First-principles data

With DFT (PBEsol), we obtain for InGaPBi [P3m1] a formation energy from the elements of 0.1 eV atom⁻¹.

With PET-MAD-S 1.6 (machine-learned potential), we obtain for Ti2SiPb [Pmmm] (remark: doubtful: the cell's symmetry or starting geometry may have kept it from a lower structure) a formation energy from the elements of -0.1 eV atom⁻¹.

Calculations on Hg4SSe2Te [P3m1, No. 156] (superlattice with a 1 + 1 repeat) with MACE-MPA-0 (machine-learned potential) yield a formation energy from the elements of -0.2 eV atom⁻¹.

Calculations on Hg2Nb3Zr3 [P321, No. 150] (superlattice with a 3 + 3 repeat) with SevenNet-0 (machine-learned potential) yield a formation energy from the elements of 0.0 eV atom⁻¹.

Calculations on BiGdPt [F-43m, No. 216] with r2SCAN meta-GGA (remark: doubtful: it includes the strain energy of another functional's geometry) yield a formation energy from the elements of -1.1 eV atom⁻¹.

Calculations on 2H-BaMnO3 [P63/mmc, No. 194] with r2SCAN meta-GGA (remark: not the ground state) yield a formation energy from the elements of -2.6 eV atom⁻¹.

With PET-OMat-S (machine-learned potential), we obtain for NTa2 [R-3m, No. 166] a formation energy from the elements of -0.8 eV atom⁻¹. Experimentally, NTa2 (hexagonal close-packed, P63/mmc) has a formation enthalpy of -64 kcal/mol (298 K).

With SCAN, we obtain for Ge3Pd4Si [Pm, No. 6] (remark: doubtful: it includes the strain energy of another functional's geometry) a formation energy from the elements of -0.5 eV atom⁻¹.

Calculations on In3NPSb [P3m1, No. 156] with PET-OMat-S (machine-learned potential) yield a formation energy from the elements of 0.1 eV atom⁻¹.

Calculations on a nanosheet of GeSe2 with r²SCAN+D3(BJ) yield a formation energy from the elements of -0.1 eV atom⁻¹.

Calculations on AlAs2Ga2InN2 [P3m1, No. 156] (superlattice with a 2 + 2 repeat) with DFT (PBEsol) yield a formation energy from the elements of 0.0 eV atom⁻¹.

With DFT (PBEsol), we obtain for S8Sn2WZr [C2/m, No. 12] (remark: doubtful: it includes the strain energy of another functional's geometry) a formation energy from the elements of -0.7 eV atom⁻¹.